crystal	space group	system	theory	calculated occupied-unoccupied gap [eV]
GaAlN₂ (gallium aluminum nitride)	Cm, #8	neutral Ga-site vacancy (V(Ga)) (site 2 of 3), 24-atom cell	TPSS	0.125